Calculated properties

compound	symmetry	case	functional	remark	frequency of the lowest Γ-point optical mode (negative values denote imaginary frequencies) [1/cm]
tungsten trisulphide	P4/nmm	-	PET-OMAD-S (machine-learned potential)	doubtful: it relaxed to a cell whose proportions differ from the given one's by over 8%	-98.83
NbTa2O6	P-3m1	+2.4% biaxial strain in the (0001) plane, other dimensions held	GGA-PBE	-	-184.1
PbRu2HfO6	P4/mmm	-	GGA-PBEsol	-	-256.1
GaAlSb2	P3m1	-	r²SCAN	-	47.07